Calculated properties

Q: What does DFT (r2SCAN) give for TiTaMoRu (space group F-43m)?
A: The formation energy from the elements is -0.4 eV per atom.

Task: estimate the DFT (r2SCAN) result for Ba4CuAu (space group P21/c).
Answer: average QTAIM atomic volume of Ba 46.2 Å3, average QTAIM atomic volume of Cu 50.8 Å3 and average QTAIM atomic volume of Au 56.1 Å3

Q: What does r2SCAN+U give for NiFe(BO3)2 (space group R-3)?
A: The plasma energy ħω_p is 2.03 eV, the RMS Fermi velocity is 2.84 ×10⁵ m/s, the bulk resistivity × electron mean free path is 34.6 ×10⁻¹⁶ Ω m², the minimum plasma frequency is 1.75 eV, the ħω_p (max) is 2.16 eV and the best-axis ρλ is 31.5 ×10⁻¹⁶ Ω m².

Task: estimate the DFT (r2SCAN) result for LaRuBN (space group P4/nmm).
Answer: minimum B–N interatomic distance 1.47 Å, minimum Ru–B interatomic distance 2.27 Å and minimum La–N interatomic distance 2.55 Å

Q: What does r2SCAN with spin–orbit coupling give for K2PdO3 (space group P63/mcm)?
A: The r²SCAN energy gap with spin-orbit interaction is 1.90 eV.

Task: estimate the DFT (r2SCAN) result for Mn3Cu4Ge2 (space group P-62m).
Answer: lightness in the CIE L*a*b* color space 79, CIELAB a* 0.00, CIELAB b* 4 and chroma in the CIE L*a*b* colour space 4

Task: estimate the r2SCAN+rVV10 result for C16H12N2O2 (space group P21/c).
Answer: cell volume per atom 9 A^3/atom

Q: What does DFT (r2SCAN) give for InGa2Sn (space group Pmmn)?
A: The principal EFG component Vzz at the In site is -7.11 ×10²¹ V/m², the electric field gradient asymmetry η at the indium nucleus is 0.43, the In NQCC (absolute value) is 133 MHz, the highest-frequency In NQR line is 21.8 MHz, the principal EFG component Vzz at the Sn site is 9.16 ×10²¹ V/m² and the electric field gradient asymmetry η at the tin nucleus is 0.40.